Calculated properties

Ca₄MnTe₅ (space group I-4, #82) by r2SCAN+rVV10 → rigidity modulus 4 GPa, Young's modulus 12 GPa
HfSb (space group Cmcm) by rev-vdW-DF2 → magnetization M 0.00 Bohr magnetons per atom